## Ru2VGe (space group Fm-3m)
r²SCAN results
volume-normalised absorption cross-section of a small spherical particle in water over 400–700 nm: 5.3 μm²/μm³
volume-normalised absorption cross-section of a small spherical particle in water over 700–1350 nm: 1.5 μm²/μm³

## GeRuV (space group #164)
r²SCAN results
volume-normalised absorption cross-section of a small spherical particle in water over 400–700 nm: 9.7 μm²/μm³
volume-normalised absorption cross-section of a small spherical particle in water over 700–1350 nm: 3.9 μm²/μm³

## Ga₂NiTm (space group #63)
r²SCAN results
volume-normalised absorption cross-section of a small spherical particle in water over 400–700 nm: 16 μm²/μm³
volume-normalised absorption cross-section of a small spherical particle in water over 700–1350 nm: 5.2 μm²/μm³

## Ni₂Si₂Y (space group #129)
r²SCAN results
volume-normalised absorption cross-section of a small spherical particle in water over 400–700 nm: 20 μm²/μm³
volume-normalised absorption cross-section of a small spherical particle in water over 700–1350 nm: 7.5 μm²/μm³

## W10Si3B3 (space group Fmm2)
r²SCAN results
volume-normalised absorption cross-section of a small spherical particle in water over 400–700 nm: 17 μm²/μm³
volume-normalised absorption cross-section of a small spherical particle in water over 700–1350 nm: 3.1 μm²/μm³

## Mg₂NbPt₃ (space group #123)
r²SCAN results
volume-normalised absorption cross-section of a small spherical particle in water over 400–700 nm: 16 μm²/μm³
volume-normalised absorption cross-section of a small spherical particle in water over 700–1350 nm: 3.5 μm²/μm³

## Nb₃V₂W₄ (space group #164)
r²SCAN results
volume-normalised absorption cross-section of a small spherical particle in water over 400–700 nm: 11 μm²/μm³
volume-normalised absorption cross-section of a small spherical particle in water over 700–1350 nm: 4.3 μm²/μm³

## PtRh (space group #59)
r²SCAN results
volume-normalised absorption cross-section of a small spherical particle in water over 400–700 nm: 7.8 μm²/μm³
volume-normalised absorption cross-section of a small spherical particle in water over 700–1350 nm: 1.5 μm²/μm³

## Mg₁₁Sr₃ (space group #71)
r²SCAN results
volume-normalised absorption cross-section of a small spherical particle in water over 400–700 nm: 20 μm²/μm³
volume-normalised absorption cross-section of a small spherical particle in water over 700–1350 nm: 3.3 μm²/μm³

## Cu₂Pd₂Pt₃ (space group #12)
r²SCAN results
volume-normalised absorption cross-section of a small spherical particle in water over 400–700 nm: 15 μm²/μm³
volume-normalised absorption cross-section of a small spherical particle in water over 700–1350 nm: 2.6 μm²/μm³

## CrRh₂Zn (space group #225)
r²SCAN results
volume-normalised absorption cross-section of a small spherical particle in water over 400–700 nm: 11 μm²/μm³
volume-normalised absorption cross-section of a small spherical particle in water over 700–1350 nm: 3.1 μm²/μm³

## CuNi₃ (space group #166)
r²SCAN results
volume-normalised absorption cross-section of a small spherical particle in water over 400–700 nm: 15 μm²/μm³
volume-normalised absorption cross-section of a small spherical particle in water over 700–1350 nm: 3.9 μm²/μm³

## Ca₅Ga₂In₂ (space group #64)
r²SCAN results
volume-normalised absorption cross-section of a small spherical particle in water over 400–700 nm: 26 μm²/μm³
volume-normalised absorption cross-section of a small spherical particle in water over 700–1350 nm: 7.7 μm²/μm³

## AuBaInMg₂ (space group #107)
r²SCAN results
volume-normalised absorption cross-section of a small spherical particle in water over 400–700 nm: 28 μm²/μm³
volume-normalised absorption cross-section of a small spherical particle in water over 700–1350 nm: 6.2 μm²/μm³

## Ag₂Se₄V (space group #111)
r²SCAN+rVV10 results
volume-normalised absorption cross-section of a small spherical particle in water over 400–700 nm: 13 μm²/μm³
volume-normalised absorption cross-section of a small spherical particle in water over 700–1350 nm: 3.3 μm²/μm³

## Ir₉TiZr₂ (space group #123)
r²SCAN results
volume-normalised absorption cross-section of a small spherical particle in water over 400–700 nm: 8.2 μm²/μm³
volume-normalised absorption cross-section of a small spherical particle in water over 700–1350 nm: 4.9 μm²/μm³

## YNi2Ge (space group Pnma)
r²SCAN results
volume-normalised absorption cross-section of a small spherical particle in water over 400–700 nm: 18 μm²/μm³
volume-normalised absorption cross-section of a small spherical particle in water over 700–1350 nm: 4.0 μm²/μm³

## Ru₂Sc₈Sn (space group #44)
r²SCAN results
volume-normalised absorption cross-section of a small spherical particle in water over 400–700 nm: 13 μm²/μm³
volume-normalised absorption cross-section of a small spherical particle in water over 700–1350 nm: 5.2 μm²/μm³

## Y6Pd2Al (space group Immm)
r²SCAN results
volume-normalised absorption cross-section of a small spherical particle in water over 400–700 nm: 22 μm²/μm³
volume-normalised absorption cross-section of a small spherical particle in water over 700–1350 nm: 5.5 μm²/μm³

## PbTe₃ (space group #139)
r²SCAN+rVV10 results
volume-normalised absorption cross-section of a small spherical particle in water over 400–700 nm: 9.0 μm²/μm³
volume-normalised absorption cross-section of a small spherical particle in water over 700–1350 nm: 5.2 μm²/μm³

## ordered In₀.₇₅Ga₀.₂₅Bi (space group #215)
r²SCAN+rVV10 results
volume-normalised absorption cross-section of a small spherical particle in water over 400–700 nm: 11 μm²/μm³
volume-normalised absorption cross-section of a small spherical particle in water over 700–1350 nm: 3.9 μm²/μm³

## Au₄CaY (space group #38)
r²SCAN results
volume-normalised absorption cross-section of a small spherical particle in water over 400–700 nm: 26 μm²/μm³
volume-normalised absorption cross-section of a small spherical particle in water over 700–1350 nm: 5.7 μm²/μm³

## Y2SeS (space group R-3m)
r²SCAN results
volume-normalised absorption cross-section of a small spherical particle in water over 400–700 nm: 49 μm²/μm³
volume-normalised absorption cross-section of a small spherical particle in water over 700–1350 nm: 4.7 μm²/μm³

## InSe (space group #59)
r²SCAN+rVV10 results
volume-normalised absorption cross-section of a small spherical particle in water over 400–700 nm: 9.5 μm²/μm³
volume-normalised absorption cross-section of a small spherical particle in water over 700–1350 nm: 4.3 μm²/μm³